DFT results

crystal & case & theory & d$_{min}$(H···N) for O-H···N hydrogen bonds donated by the surface [Å] & maximum change in Y–N bond length upon adsorption [Å] & maximum change in C–N bond length upon adsorption [Å] \\
\hline
tris(N,N'-diisopropylformamidinato)yttrium adsorbed on α-cristobalite SiO2(101) with 4.9 single silanols per nm² & molecular adsorption, coverage 0.61 nm⁻² & r2SCAN+rVV10 & 1.70 & 0.063 & 0.027 \\